First-principles data

1. monoclinic ordered Sn0.2Si0.8 (space group C2/c), arsenic atom occupying a silicon lattice site (AsSi) (site 2 of 4), 1 in 24: r2SCAN calculated energy gap between occupied and unoccupied states 0.000 eV
2. orthorhombic BaSO4 (space group Pnma), neutral sulfur vacancy (VS), 48-atom cell: GW (G₀W₀@r2SCAN) calculated energy gap between occupied and unoccupied states 4.766 eV
3. monoclinic Sr2HgO2Br2 (space group C2/m), neutral strontium vacancy (VSr), 28-atom cell: DD-RSH-CAM calculated energy gap between occupied and unoccupied states 3.726 eV, total spin magnetic moment of the cell 2 μ_B, maximum atom-resolved spin moment 0.885 μ_B
4. monoclinic In3Ga2AlSb6 (space group P2): TM calculated energy gap between occupied and unoccupied states 0.194 eV
5. tetragonal Ag5InF8 (space group I-4), neutral oxygen in an interstitial position (O_i), 28-atom cell: HLE17 calculated energy gap between occupied and unoccupied states 0.567 eV
6. bixbyite In2O3 (space group Ia-3), Au substituting for In (site 1 of 2), 1 in 16: HSE06 calculated energy gap between occupied and unoccupied states 1.621 eV, total spin magnetic moment of the cell 2 μ_B, maximum atom-resolved spin moment 0.911 μ_B
7. Ge9Si5 (space group Cm), neutral Ge vacancy (site 1 of 9), 42-atom cell: r2SCAN+rVV10 (remark: doubtful: the moment doesn't fit the electron count, so bands are partly filled on this k-mesh) calculated energy gap between occupied and unoccupied states 0.000 eV
8. monoclinic CsCaMnCl6 (space group C2), iodine atom occupying a chlorine lattice site (ICl) (site 1 of 3), 1 in 18: GW (G₀W₀@r2SCAN) calculated energy gap between occupied and unoccupied states 2.946 eV
9. MgZnSn2As4 (space group I-4), S substituting for As, 1 in 16: PBEsol calculated energy gap between occupied and unoccupied states 0.000 eV
10. stannite-type Cu2HgSiTe4, titanium atom occupying a mercury lattice site (TiHg), 1 in 4: HSE06 calculated energy gap between occupied and unoccupied states 0.662 eV, total spin magnetic moment of the cell 2 μ_B, maximum atom-resolved spin moment 1.577 μ_B
11. monoclinic In7As5Sb2 (space group Cm), sulfur atom occupying an arsenic lattice site (SAs) (site 1 of 5), 1 in 15: HSE06 calculated energy gap between occupied and unoccupied states 0.000 eV
12. monoclinic HfSe3 (space group P21/m), silicon atom occupying a selenium lattice site (SiSe) (site 1 of 3), 8.33% Si: HSE06 calculated energy gap between occupied and unoccupied states 0.000 eV
13. Cu2CdGeTe4 (space group I-42m): PBEsol calculated energy gap between occupied and unoccupied states 0.000 eV
14. zinc blende InN: vdW-DF3-opt2 calculated energy gap between occupied and unoccupied states 0.000 eV
15. monoclinic ordered VPtS1.5Se2.5 (space group Cm), phosphorus atom occupying a sulfur lattice site (P_S) (site 2 of 3), 1 in 6: r2SCAN+rVV10 calculated energy gap between occupied and unoccupied states 0.000 eV
16. Cd2Zn3S5 (space group Cm), Sb substituting for S (next to 4 Zn), 1 in 15: PBEsol calculated energy gap between occupied and unoccupied states 0.000 eV
17. hexagonal SrCuAs (space group P63/mmc), tin atom occupying an arsenic lattice site (SnAs), 6.25% Sn: PBEsol+D3(BJ) calculated energy gap between occupied and unoccupied states 0.000 eV
18. BeGaAlSe4 (space group I-4), neutral Be vacancy, 56-atom cell: r2SCAN calculated energy gap between occupied and unoccupied states 0.695 eV
19. NaBiTi2O6 (space group P4mm), neutral O vacancy (4-fold site), 30-atom cell: HSE06 calculated energy gap between occupied and unoccupied states 1.836 eV
20. MgB7 (space group C2/m), Sb substituting for Mg (12-fold site), 1 in 8: r2SCAN+rVV10 calculated energy gap between occupied and unoccupied states 0.000 eV
21. eldfellite (NaFeS2O8), neutral iron on the sulfur site (FeS), 36-atom cell: LDA (remark: not the ground state) calculated energy gap between occupied and unoccupied states 0.190 eV
22. rhombohedral GaAl5N5P (space group R3), oxygen atom occupying a nitrogen lattice site (ON) (site 2 of 3), 1 in 10: r2SCAN0 calculated energy gap between occupied and unoccupied states 2.353 eV, total spin magnetic moment of the cell 1 μ_B, maximum atom-resolved spin moment 0.300 μ_B
23. Sc3In2Al3N8 (space group P2/m), neutral N interstitial, 32-atom cell: HSE06 calculated energy gap between occupied and unoccupied states 1.036 eV, total spin magnetic moment of the cell 1 μ_B, maximum atom-resolved spin moment 0.240 μ_B
24. trigonal PbSn2Se2Te (space group P3m1), gallium atom occupying a tin lattice site (GaSn) (next to 3 Se and 3 Te), 1 in 8: AM05 calculated energy gap between occupied and unoccupied states 0.000 eV